{"compound": "intermetallic Ti₃Zn", "space_group": "No. 139", "method": "DFT (PBEsol)", "density of states within about 0.2 eV of the Fermi level [states/eV per atom]": 0.920, "mean Fermi velocity [10⁵ m/s]": 2.148}
{"compound": "intermetallic Ti₄Co₂AgIn₄", "space_group": "No. 10", "method": "r2SCAN meta-GGA", "lattice constant a [Å]": 7.238, "lattice constant b [Å]": 3.082, "lattice constant c [Å]": 8.686, "density [g/cm³]": 7.528, "mean distance to the nearest neighbour [Å]": 2.581, "β of the conventional cell [°]": 93.87}
{"compound": "K2SiAs2", "space_group": "Ibam", "method": "DFT (PBEsol)", "volume [Å³ per atom]": 29.1}
{"compound": "Zr₄O₄TeS₃", "space_group": "No. 107", "method": "DFT-LDA", "computed band gap [eV]": 0.90}
{"compound": "PdCo6Sn4", "space_group": "P3m1", "method": "PET-OMat-S (machine-learned potential)", "formation energy [eV per atom]": 0.05}
{"compound": "intermetallic MnFe₅Ga₂", "space_group": "No. 139", "method": "PBEsol+SOC", "density of states within about 0.2 eV of the Fermi level [states/eV per atom]": 1.096, "largest spin moment on one atom [μB]": 2.333, "largest orbital moment on one atom, in size [μB]": 0.045}
{"compound": "silver magnesium tin sulfide (Ag₂MgSnS₄)", "space_group": "No. 121", "method": "PET-OMat-S (machine-learned potential)", "formation energy [eV per atom]": -0.55}
{"compound": "rubidium indium telluride (RbInTe)", "space_group": "No. 63", "method": "r2SCAN meta-GGA", "formation energy [eV per atom]": -0.84}
{"compound": "PtN2", "space_group": "Pa-3", "system": "-1.6% biaxial strain in the (001) plane", "method": "r²SCAN+D3(BJ)+SOC", "remark": "doubtful", "electron effective mass [electron masses]": 0.51}
{"compound": "MoSeTe", "space_group": "No. 2", "method": "rev-vdW-DF2", "density [g/cm³]": 7.120, "mean distance to the nearest neighbour [Å]": 2.618, "lattice constant a [Å]": 3.304, "lattice constant b [Å]": 6.297, "lattice constant c [Å]": 7.057, "mean distance from the Mo site to its 9 nearest neighbours [Å]": 2.774}
{"compound": "VTeS", "space_group": "No. 10", "system": "spins ferromagnetic", "method": "DFT-LDA", "magnetic moment [μB per atom]": 0.12}
{"compound": "intermetallic WMn₂Al", "space_group": "No. 123", "system": "on the lattice of WMn2In", "method": "DFT (PBEsol)", "mean distance to the nearest neighbour [Å]": 2.606, "mean distance from the Al site to its 14 nearest neighbours [Å]": 2.831}
{"compound": "hafnium palladium oxide (Hf₃PdO)", "space_group": "No. 63", "method": "r2SCAN meta-GGA", "density [g/cm³]": 13.32, "mean distance to the nearest neighbour [Å]": 2.363, "lattice constant a [Å]": 3.333, "lattice constant b [Å]": 11.06, "lattice constant c [Å]": 8.901, "mean distance from the Pd site to its 6 nearest neighbours [Å]": 2.745}
{"compound": "intermetallic WFeNi₆", "space_group": "No. 123", "system": "at 10 GPa", "method": "SCAN+rVV10", "computed band gap [eV]": 0.00}
{"compound": "MoWO6", "space_group": "P4mm", "method": "HSE06@PBE", "computed band gap [eV]": 1.80}
{"compound": "intermetallic WCu₃", "space_group": "No. 225", "system": "-3.6% biaxial strain in the (001) plane", "method": "DFT (PBEsol)", "remark": "doubtful: the average over energy may be far from the value at the Fermi level itself, and can even change the other way", "density of states within about 0.2 eV of the Fermi level [states/eV per atom]": 0.577}